formula	symmetry	case	method	remark	result
missing O atom with N added, near the boundary of amorphous HfO2 on amorphous InGa3Zn2O8	-	5.8 Å from interface 1 on the amorphous HfO2 side	HSE06	one site in one model	spin-only total magnetic moment of the supercell, charge state +3 2 Bohr magnetons; nearest-neighbor distance of the N atom, to O, charge state +3 1.248 Å; intrinsic atomic orbital (IAO) partial charge of N in charge state +3 -0.09 e; maximum on-site spin moment from Hirshfeld partitioning, on N, charge state +3 1.17 Bohr magnetons
RuAl	Pm-3m	free-standing 1.05 nm thick (110) film, 5 atomic layers, with 7.9 F atoms/nm² adsorbed in an ordered layer on the top face	RPBE on rescaled r2SCAN geometries	this method missed its lab check on elements' work functions	(Φ_top + Φ_bottom)/2 4.82 eV
bare Ru(0001) surface	-	reaction [C5H5N]* + Ru(PhEt)(Et-chd) → [C5H5N]Ru(PhEt)* + Et-chd (Ru(PhEt)(Et-chd) = (1-ethyl-1,4-cyclohexadiene)(ethylbenzene)ruthenium) at a full inhibitor layer of pyridine (bound by pyridine → pyridine*; 2.5 per nm²), 1.57 nm² supercell, gas pressure 10 Pa	transition-state theory on rev-vdW-DF2//r2SCAN+rVV10	not checked against measurements; a spectator ligand has slipped on or left its metal; from a constrained structure, not a true saddle; with estimated vibrations	log₁₀ of the net reaction rate per surface site (s⁻¹) at 150 °C, side reactions ignored -14.9; log₁₀ of the net reaction rate per surface site (s⁻¹) at 250 °C, side reactions ignored -12.1; log₁₀ of the net reaction rate per surface site (s⁻¹) at 350 °C, side reactions ignored -10.2
GaAl7N8	Cm	Y_Ga center, alloy with an ordered atomic arrangement	DD-RSH-CAM	-	free-to-bound emission linewidth at 300 K (electron capture in charge state +1) 0.61 eV